r2SCAN+rVV10 predicts that polar orthorhombic (Pca21) ZrO2 with La on 3.12% of the cation sites and H on 1.56% of the anion sites (0 GPa, one Zr31LaO63H quasirandom supercell, spatially uniform +P to −P switching, tetragonal pathway) (remark: not checked against measurements) has a ΔEsw (switching barrier) of 44.3 meV per formula unit, a ΔE(reversed − initial), same dopant site occupancy of 12.2 meV per formula unit and a spontaneous polarization Ps (half the switched charge along c) of 50.9 μC/cm².

r2SCAN+rVV10 gives a gain peak (mostly the umbrella of CH3 bonded to Si) in the infrared difference spectrum (after less before, reacting groups only, field normal to the surface, 20 cm-1 line width) of the step SiH3CH3(g) → SiH2CH3* + H* (at the two atoms of one dimer (bare Si and bare Si)) on pristine Si(001)(2×1) (slab model with a cell area of 2.4 nm²) (remark: the product may have lower forms) a band position (harmonic approximation) of 1265 1/cm.

rev-vdW-DF2 gives the band of the skeletal bend at C bonded to O and Ru (mixed with the skeletal bend at C bonded to three C and Ru; skeletal bend at Ru bonded to six C and O; the 3rd highest in wavenumber of 3 such; one mode per cell) at the reacting site after the step Ru(dmbd)(CO)3 → Ru(dmbd)(CO)2* + CO (dmbd = 2,3-dimethylbutadiene) on hydroxylated α-Al2O3(0001), with 15.3 bridging OH per nm² (1.4 nm² cell) (remark: not checked against measurements; the product may have lower forms; less sure, as it couples to atoms that were held) an IR band intensity per simulation cell (electric field along the surface normal) of 0.0 km/mol.

transition-state theory on PBEsol with r2SCAN+rVV10's prefactor predicts that a single Rh adatom at an A step (with a square microfacet) of Au(111) (remark: the same calculation in r2SCAN+rVV10 missed its lab check on barriers; the adatom is metastable, as it's lower once it enters or rearranges the surface; the prefactor is assumed, and may be tenfold off; only a scale, as the barrier is under 3 kT) has a push-out rate per path for descending the step at 25 °C of 4.7e+11 s⁻¹, a push-out rate per path for descending the step at 100 °C of 6.2e+11 s⁻¹, a push-out rate per path for descending the step at 250 °C of 8.5e+11 s⁻¹ and a push-out rate per path for descending the step at 400 °C of 1e+12 s⁻¹.

DFT (PBEsol) gives the band of the antisymmetric Hf-O stretch of OH bonded to Hf (one mode per cell) at the reacting site before the step Hf-O-H* + Zr(NMe2)4 → Hf-O-Zr(NMe2)3* + HNMe2 (earlier: HfCl4 binds at O-H and loses Cl as HCl, then H2O replaces the grafted group's Cl with OH, releasing HCl (three times)) on α-cristobalite SiO2(101) slab bearing 4.9 single silanols (≡Si-OH) per square nanometer of surface (slab model with a cell area of 1.6 nm²) (remark: not checked against measurements; less sure, as it couples to atoms that were held) an IR band intensity per simulation cell (electric field along the surface normal) of 1.3 km/mol.

r2SCAN meta-GGA predicts that N_i near the a-Al2O3/a-InGaZn4O7 interface (1.7 Å from interface 1 on the a-InGaZn4O7 side, q = +3: 1 Al + 2 O neighbours, q = -1: 1 O + 3 Zn neighbours) (remark: one site in one model; shallow levels aren't counted; a more oxidized form may be more stable; its depth differs with its charge) has a preferred charge state for a Fermi level at the valence band top of amorphous InGaZn4O7 of 3 e and a q at EF = E_CBM of amorphous InGaZn4O7 of 2 e.

r2SCAN on r2SCAN+rVV10 geometries predicts that the 180° domain wall parallel to (11-20) in Al0.583Lu0.417N (wurtzite, P6_3mc) (armchair inversion domain boundary, single random configuration of 240 sites) (remark: not checked against measurements) has a DW energy of 187 mJ/m² and an average activation energy per unit wall area for moving a flat domain wall by one step of 173 mJ/m².

transition-state theory on r2SCAN+rVV10 gives one CH4 molecule in As2Se3 in non-crystalline form (at the bottleneck of one simulation cell, centered 2.14 Å from the nearest atom of the unperturbed glass, shortest guest–host contact H···As 2.55 Å) (remark: not checked against measurements; a learned potential made the glass; one of the path's saddles is unconfirmed, so the barrier may be too low; a lower path may be missing; uncertain by an order of magnitude or more; a real film may be far more permeable) a base-10 logarithm of the gas permeability of that cell in mol/(m·s·Pa) at 25 °C in the dilute limit of -30.4, a base-10 logarithm of the gas permeability of that cell in mol/(m·s·Pa) at 200 °C in the dilute limit of -24.5 and a base-10 logarithm of the gas permeability of that cell in mol/(m·s·Pa) at 400 °C in the dilute limit of -21.4.